DFT results

* HfTaNbWSi2 (Cm): AM05 (remark: doubtful: it includes the strain energy of another functional's geometry) HfTa$_{2}$WSi$_{2}$–HfNb$_{2}$WSi$_{2}$ mixing energy (Fmm2 endmembers as reference) -1.146 meV/atom